First-principles data

Cr2WTi in Fm-3m | DFT (LDA) | bulk modulus B_0: 253 GPa
CoVCrSi in F-43m | DFT (r2SCAN) | bulk modulus B_0: 253 GPa
Ga5PAs4 in I-4m2 | GFN1-xTB (tight binding) | bulk modulus B_0: 58 GPa
SnAg4Pt in C2/m | DFT (PBEsol) | bulk modulus B_0: 129 GPa
Zn3Si2GeP6 in C2 | B3LYP | bulk modulus B_0: 80 GPa
HfTaSi2P2 in P4mm | PET-OMAD-S (machine-learned potential) | bulk modulus B_0: 155 GPa
GaCuHf in P-6m2 | hybrid DFT (HSE06) | bulk modulus B_0: 132 GPa
ZnCu2Br4 in P-42m | DFT (PBEsol) | bulk modulus B_0: 28 GPa
Pt3In2Te2 in R-3m | DFT (PBEsol) | bulk modulus B_0: 91 GPa
AgRhMg4 in P4/mmm | hybrid DFT (HSE06) | bulk modulus B_0: 63 GPa
VAg3Te4 in P-43m | DFT (PBEsol) | bulk modulus B_0: 22 GPa
WGa2Ba3O9 in P-3m1 | DFT (PBEsol) | bulk modulus B_0: 149 GPa
VPtGa2 in P4/mmm | PET-OMat-S (machine-learned potential) | bulk modulus B_0: 148 GPa
CsRb2KI4 in Cmmm | PET-MAD-S 1.6 (machine-learned potential) | bulk modulus B_0: 10 GPa
CdPb4S3Se2 in I4mm | DFT (PBEsol) | bulk modulus B_0: 57 GPa
LaRa2PO6 in Fm-3m | DFT (PBEsol) | bulk modulus B_0: 148 GPa
TlAu5 in Cmmm | DFT (PBEsol) | bulk modulus B_0: 136 GPa
Cu2Ca in Imma | hybrid DFT (HSE06) | bulk modulus B_0: 53 GPa
Ti2NSb in R3m | DFT (PBEsol) | bulk modulus B_0: 158 GPa
In2Ga3S2 in R-3m | PET-OMAD-S (machine-learned potential) | bulk modulus B_0: 57 GPa
AlFe2MoN in P4/mmm | SevenNet-l3i5 (machine-learned potential) | bulk modulus B_0: 266 GPa
HgSnS2 in P-3m1 | PET-MAD-S 1.6 (machine-learned potential) | bulk modulus B_0: 20 GPa
GaPt2La in R-3m | PET-OMAD-S (machine-learned potential) | bulk modulus B_0: 102 GPa
SnCaS2 in P4/mmm | PET-MAD-S 1.6 (machine-learned potential) | bulk modulus B_0: 58 GPa
CoIrMoW in Pmmm | DFT (PBEsol) | bulk modulus B_0: 322 GPa
W2HfTiN4 in Pmm2 | DFT (PBEsol) | bulk modulus B_0: 332 GPa
TaLaMg2O6 in P21/c | DFT (PBEsol) | bulk modulus B_0: 151 GPa
Ni2PtTi in P4/mmm | hybrid DFT (HSE06) | bulk modulus B_0: 229 GPa
Al2MgSi2 in P-3m1 | DFT (PBEsol) | bulk modulus B_0: 68 GPa
In2Hf2N in R-3m | PET-MAD-S 1.6 (machine-learned potential) | bulk modulus B_0: 103 GPa
SnInAg8Au2 in Cm | DFT (PBEsol) | bulk modulus B_0: 112 GPa
Ga2BP3 in Cmc21 | DFT (PBEsol) | bulk modulus B_0: 106 GPa